Calculated properties

Formula  Space group  Case  Theory  Remark  Result
MgO (magnesia)  Fm-3m  N_O–N_O center, charge +2, D2h symmetry, atom: the other of the defect's two N, with 1 N and 4 Mg as neighbours  DFT (r2SCAN)  -  highest local vibrational mode (LVM) frequency with only this atom allowed to move 939 cm⁻¹; second-highest vibrational wavenumber from the single-atom partial Hessian (all other atoms frozen) 607 cm⁻¹; Einstein wavenumber along the softest principal axis (all other atoms fixed) 386 cm⁻¹
rutile germanium oxide  P42/mnm  N_O–H_i center, charge 0, Cs symmetry, atom: the defect's N, with 1 H and 3 Ge as neighbours  DFT (r2SCAN)  -  highest local vibrational mode (LVM) frequency with only this atom allowed to move 979 cm⁻¹; second-highest vibrational wavenumber from the single-atom partial Hessian (all other atoms frozen) 798 cm⁻¹; Einstein wavenumber along the softest principal axis (all other atoms fixed) 695 cm⁻¹
HfO2  Pca21  interstitial O next to interstitial O, charge +2, at a 3-fold site of O, C1 symmetry, atom: the O with the shortest nearest-neighbour distance of the defect's 3, with 1 O and 4 Hf as neighbours  DFT (r2SCAN)  -  highest local vibrational mode (LVM) frequency with only this atom allowed to move 760 cm⁻¹; second-highest vibrational wavenumber from the single-atom partial Hessian (all other atoms frozen) 487 cm⁻¹; Einstein wavenumber along the softest principal axis (all other atoms fixed) 296 cm⁻¹
BN (boron nitride)  F-43m  C_B–S_N center, charge +1, C3v symmetry, atom: the defect's C, with 3 N and 1 S as neighbours  HSE06 at r2SCAN's lattice  -  highest local vibrational mode (LVM) frequency with only this atom allowed to move 1022 cm⁻¹
cubic gallium(III) phosphide  -  N_P–O_P center, charge -1, C1 symmetry, atom: the defect's O, with 3 Ga as neighbours  DFT (r2SCAN)  the cell may be too small  highest local vibrational mode (LVM) frequency with only this atom allowed to move 494 cm⁻¹; second-highest vibrational wavenumber from the single-atom partial Hessian (all other atoms frozen) 397 cm⁻¹; Einstein wavenumber along the softest principal axis (all other atoms fixed) 214 cm⁻¹
zincblende gallium(III) arsenide  -  O_As–H_i center, charge +2, Cs symmetry, atom: the defect's O, with 1 H and 2 Ga as neighbours  DFT (r2SCAN)  -  highest local vibrational mode (LVM) frequency with only this atom allowed to move 906 cm⁻¹; second-highest vibrational wavenumber from the single-atom partial Hessian (all other atoms frozen) 384 cm⁻¹; Einstein wavenumber along the softest principal axis (all other atoms fixed) 263 cm⁻¹
4H-silicon carbide  -  Mg_Si–P_C center, 4H polytype, charge +2, C3v symmetry, atom: the defect's Mg, with 4 C and 1 P as neighbours  HSE06 at r2SCAN's lattice  the ground state's spin is unsure  highest local vibrational mode (LVM) frequency with only this atom allowed to move 375 cm⁻¹
HfSiO4 (hafnium orthosilicate)  I41/amd  N_O–V_O center, charge +3, C1 symmetry, atom: the defect's N, with 1 O, 1 Si and 2 Hf as neighbours  DFT (r2SCAN)  -  highest local vibrational mode (LVM) frequency with only this atom allowed to move 708 cm⁻¹; second-highest vibrational wavenumber from the single-atom partial Hessian (all other atoms frozen) 577 cm⁻¹; Einstein wavenumber along the softest principal axis (all other atoms fixed) 463 cm⁻¹
monoclinic zirconium oxide  -  C_O–Nb_Zr center, charge -2, at a 4-fold site of O, C1 symmetry, atom: the defect's C, with 1 Nb, 3 Zr and 2 O as neighbours  DFT (r2SCAN)  -  highest local vibrational mode (LVM) frequency with only this atom allowed to move 754 cm⁻¹; second-highest vibrational wavenumber from the single-atom partial Hessian (all other atoms frozen) 613 cm⁻¹; Einstein wavenumber along the softest principal axis (all other atoms fixed) 542 cm⁻¹
rhombohedral perovskite lanthanum aluminum oxide  -  N_O–H_i center, charge 0, C1 symmetry, atom: the defect's N, with 1 H, 2 Al and 2 La as neighbours  DFT (r2SCAN)  -  highest local vibrational mode (LVM) frequency with only this atom allowed to move 989 cm⁻¹; second-highest vibrational wavenumber from the single-atom partial Hessian (all other atoms frozen) 637 cm⁻¹; Einstein wavenumber along the softest principal axis (all other atoms fixed) 436 cm⁻¹
zinc-blende InP  F-43m  C on P's site next to P on In's site, charge +1, C3v symmetry, atom: the defect's C, with 1 P and 3 In as neighbours  DFT (r2SCAN)  further local modes may be missing  highest local vibrational mode (LVM) frequency with only this atom allowed to move 603 cm⁻¹; second-highest vibrational wavenumber from the single-atom partial Hessian (all other atoms frozen) 430 cm⁻¹; Einstein wavenumber along the softest principal axis (all other atoms fixed) 430 cm⁻¹
wurtzite ZnO  P63mc  Ag on Zn's site next to Na on Zn's site, charge 0, Cs symmetry, atom: the defect's Na, with 4 O as neighbours  HSE06 at r2SCAN's lattice  -  highest local vibrational mode (LVM) frequency with only this atom allowed to move 282 cm⁻¹
cubic scandium(III) oxide  Ia-3  Al_Sc–N_O center, charge +4, C1 symmetry, atom: the defect's N, with 2 O and 1 Al as neighbours  DFT (r2SCAN)  -  highest local vibrational mode (LVM) frequency with only this atom allowed to move 1032 cm⁻¹; second-highest vibrational wavenumber from the single-atom partial Hessian (all other atoms frozen) 853 cm⁻¹; Einstein wavenumber along the softest principal axis (all other atoms fixed) 303 cm⁻¹
zinc-blende ZnSe  F-43m  Al on Zn's site next to interstitial H, charge 0, C3v symmetry, atom: the defect's Al, with 1 H and 4 Se as neighbours  DFT (r2SCAN)  -  highest local vibrational mode (LVM) frequency with only this atom allowed to move 334 cm⁻¹; second-highest vibrational wavenumber from the single-atom partial Hessian (all other atoms frozen) 325 cm⁻¹; Einstein wavenumber along the softest principal axis (all other atoms fixed) 325 cm⁻¹
hexagonal lanthanum(III) oxide  -  Si_La–H_i center, charge 0, Cs symmetry, atom: the defect's H, with 5 La and 7 O as neighbours  DFT (r2SCAN)  -  highest local vibrational mode (LVM) frequency with only this atom allowed to move 1093 cm⁻¹; second-highest vibrational wavenumber from the single-atom partial Hessian (all other atoms frozen) 888 cm⁻¹; Einstein wavenumber along the softest principal axis (all other atoms fixed) 770 cm⁻¹
wurtzite aluminum nitride  -  C_N–V_N center, charge +2, Cs symmetry, atom: the defect's C, with 4 Al as neighbours  DFT (r2SCAN)  -  highest local vibrational mode (LVM) frequency with only this atom allowed to move 829 cm⁻¹; second-highest vibrational wavenumber from the single-atom partial Hessian (all other atoms frozen) 706 cm⁻¹; Einstein wavenumber along the softest principal axis (all other atoms fixed) 657 cm⁻¹
monoclinic gallia  -  Si_Ga–V_Ga center, charge -2, at a 4-fold site of Ga, Ci but nearly C2h symmetry, atom: the defect's Si, with 6 O as neighbours  DFT (r2SCAN)  -  highest local vibrational mode (LVM) frequency with only this atom allowed to move 617 cm⁻¹; second-highest vibrational wavenumber from the single-atom partial Hessian (all other atoms frozen) 454 cm⁻¹; Einstein wavenumber along the softest principal axis (all other atoms fixed) 397 cm⁻¹
2H-tungsten diselenide  P63/mmc  Cl_Se–Cl_Se center, 2H polytype, at the measured lattice, charge 0, D3h symmetry, atom: one of the defect's two Cl, with 3 W as neighbours  DFT (r2SCAN)  the structure may be metastable in r2SCAN  highest local vibrational mode (LVM) frequency with only this atom allowed to move 242 cm⁻¹; second-highest vibrational wavenumber from the single-atom partial Hessian (all other atoms frozen) 209 cm⁻¹; Einstein wavenumber along the softest principal axis (all other atoms fixed) 206 cm⁻¹
alpha-aluminium oxide  R-3c  point defect Li_Al, charge -2, C3 symmetry, atom: the defect's Li, with 6 O as neighbours  PBEsol at r2SCAN's lattice  -  highest local vibrational mode (LVM) frequency with only this atom allowed to move 505 cm⁻¹
wurtzite GaN  P63mc  B on Ga's site next to Sc on Ga's site, charge 0, Cs symmetry, atom: the defect's B, with 4 N as neighbours  DFT (r2SCAN)  -  highest local vibrational mode (LVM) frequency with only this atom allowed to move 678 cm⁻¹; second-highest vibrational wavenumber from the single-atom partial Hessian (all other atoms frozen) 646 cm⁻¹; Einstein wavenumber along the softest principal axis (all other atoms fixed) 544 cm⁻¹
bixbyite In2O3  Ia-3  Ge on In's site next to N on O's site, charge +3, C1 symmetry, atom: the defect's N, with 1 O and 1 Ge as neighbours  DFT (r2SCAN)  -  highest local vibrational mode (LVM) frequency with only this atom allowed to move 812 cm⁻¹; second-highest vibrational wavenumber from the single-atom partial Hessian (all other atoms frozen) 622 cm⁻¹; Einstein wavenumber along the softest principal axis (all other atoms fixed) 242 cm⁻¹
cubic diamond (carbon)  -  Al_C–O_C center, charge 0, Cs symmetry, atom: the defect's O, with 2 C and 1 Al as neighbours  RPBE at r2SCAN's lattice  -  highest local vibrational mode (LVM) frequency with only this atom allowed to move 871 cm⁻¹
anatase titania  -  Al_Ti–N_O center, charge +1, C1 but nearly Cs symmetry, atom: the defect's Al, with 4 O and 1 N as neighbours  DFT (r2SCAN)  -  highest local vibrational mode (LVM) frequency with only this atom allowed to move 571 cm⁻¹; second-highest vibrational wavenumber from the single-atom partial Hessian (all other atoms frozen) 475 cm⁻¹; Einstein wavenumber along the softest principal axis (all other atoms fixed) 394 cm⁻¹
zincblende cadmium telluride  F-43m  Cl_Te–V_Cd center, charge -1, C3v symmetry, atom: the defect's Cl, with 3 Cd as neighbours  RPBE at r2SCAN's lattice  -  ωE (stiffest axis, all other atoms clamped, 64-site cell, 1 k-point) 133 cm⁻¹
zircon (ZrSiO4)  -  V_O–H_i center, charge -2, C1 symmetry, atom: the defect's H, with 2 Zr, 1 Si and 1 O as neighbours  DFT (r2SCAN)  -  highest local vibrational mode (LVM) frequency with only this atom allowed to move 1650 cm⁻¹; second-highest vibrational wavenumber from the single-atom partial Hessian (all other atoms frozen) 1024 cm⁻¹; Einstein wavenumber along the softest principal axis (all other atoms fixed) 882 cm⁻¹
HfZrO4 (HZO)  Pc  W_Hf–O_i center, polar orthorhombic phase, Hf and Zr in alternate (001) planes, charge 0, at a 3-fold site of O, C1 symmetry, atom: the defect's O, with 1 W, 7 O and 2 Zr as neighbours  DFT (r2SCAN)  -  highest local vibrational mode (LVM) frequency with only this atom allowed to move 721 cm⁻¹; second-highest vibrational wavenumber from the single-atom partial Hessian (all other atoms frozen) 406 cm⁻¹; Einstein wavenumber along the softest principal axis (all other atoms fixed) 357 cm⁻¹